| Compound | Space group | Method | Computed minimum direct energy gap [eV] |
|---|---|---|---|
| Sr2ScBiO6 | R-3 | HSE06 hybrid DFT | 3.966 |